DFT results

PBEsol run on Li2Ga2Se3Te (space group C2) finished: ⟨d⟩ from the Se site to its 4 NNs = 2.479 angstrom
rVV10 run on C6H8N2O2Se (space group P21/c) finished: ⟨d⟩ from the Se site to its 4 NNs = 1.773 angstrom
r2SCAN run on Cu₃AgCd₂Si₂Se₄Te₄ (space group C2) finished: ⟨d⟩ from the Se site to its 4 NNs = 2.513 angstrom